Q: What does r²SCAN give for tetragonal MgBeH<sub>4</sub> (I4<sub>1</sub>/amd)?
A: The m* of holes parallel to the (001) plane is 1.1 mₑ and the c-axis hole mass m<sub>h</sub>,c is 0.64 mₑ.